First-principles data

At the ωB97M-V/C-PCM//B3LYP-D4 level, the aqueous cleavage of the Si-N bond of SiF3-NHSiH3 (a cluster model of silicon nitride) by HF2⁻ (3 further explicit waters, etchant at 1 mol/L, associative path) (remark: this method missed its lab check; the change with temperature is unreliable; ωB97M-V's Si-N barriers are far below those from measured etch rates) shows a common logarithm of the transition-state theory (TST) rate per bond per second in 1 molar etchant at 80 °C of 7.0.

According to transition-state theory on r2SCAN+rVV10 with PBEsol's prefactor, a single Ir adatom at a B step (with a triangular microfacet), with Ni in every second site of its edge, of Ir(111) (remark: this method missed its lab check on barriers; the adatom is metastable, as it's lower once it enters or rearranges the surface; the slab's magnetism may be an artefact; the added element's arrangement is assumed) has a hopping rate per path along the step edge, at its foot, at 25 °C of 0.0029 s⁻¹, a hopping rate per path along the step edge, at its foot, at 100 °C of 2.6 s⁻¹, a hopping rate per path along the step edge, at its foot, at 250 °C of 6100 s⁻¹ and a hopping rate per path along the step edge, at its foot, at 400 °C of 450000 s⁻¹.